* ZrHfN$_2$ [C2/m, #12], uniaxial strain ∥ [100]: +2%: DFT-PBE lattice constant a 10.92 Å, lattice constant b 3.206 Å, lattice constant c 11.15 Å, density 10.30 g/cm³, mean distance to the nearest neighbour 2.266 Å, shortest distance from N to its first shell of neighbours 2.253 Å